Al(iPr-amd)Cl2 fragment adsorbed on Al-terminated NiAl(100), iPr-amd: N,N'-diisopropylacetamidinate by detailed balance with unit sticking on optB88-vdW//rev-vdW-DF2 (remark: the same calculation in rev-vdW-DF2 missed its lab check on binding energies) => log10(k_des/s⁻¹) at 200 °C -8.5, log10(k_des/s⁻¹) at 300 °C -3.4, log10(k_des/s⁻¹) at 400 °C 0.2
Hacac* on Rh(100), Hacac: acetylacetone (enol) by detailed balance with unit sticking on r2SCAN+rVV10//rev-vdW-DF2 (remark: the same calculation in rev-vdW-DF2 missed its lab check on binding energies) => log10(k_des/s⁻¹) at 200 °C -8.2, log10(k_des/s⁻¹) at 300 °C -3.4, log10(k_des/s⁻¹) at 400 °C 0.0
AlH2(iPr-amd) adsorbed on Al-terminated Ni2Al3(10-11), iPr-amd: N,N'-diisopropylacetamidinate by detailed balance with unit sticking on r2SCAN+rVV10//rev-vdW-DF2 (remark: the same calculation in rev-vdW-DF2 missed its lab check on binding energies) => log10(k_des/s⁻¹) at 200 °C -3.3, log10(k_des/s⁻¹) at 300 °C 0.9, log10(k_des/s⁻¹) at 400 °C 3.8
AlClF2 adsorbed on Al-terminated D023-ZrAl3(110) by detailed balance with unit sticking on rev-vdW-DF2 (remark: this method missed its lab check on binding energies) => log10(k_des/s⁻¹) at 200 °C -6.9, log10(k_des/s⁻¹) at 300 °C -2.7, log10(k_des/s⁻¹) at 400 °C 0.2
P(CH3)3 on the Al/Cu-terminated (101) facet of the θ phase of CuAl2 by detailed balance with unit sticking on r2SCAN+rVV10//rev-vdW-DF2 (remark: the same calculation in rev-vdW-DF2 missed its lab check on binding energies) => log10(k_des/s⁻¹) at 200 °C 1.7, log10(k_des/s⁻¹) at 300 °C 4.2, log10(k_des/s⁻¹) at 400 °C 6.0
Al(CH3)2I adsorbed on Al/Cu-terminated η2-CuAl(001) (axes b < c < a) by detailed balance with unit sticking on optB88-vdW//rev-vdW-DF2 (remark: the same calculation in rev-vdW-DF2 missed its lab check on binding energies) => log10(k_des/s⁻¹) at 200 °C -0.2, log10(k_des/s⁻¹) at 300 °C 3.0, log10(k_des/s⁻¹) at 400 °C 5.2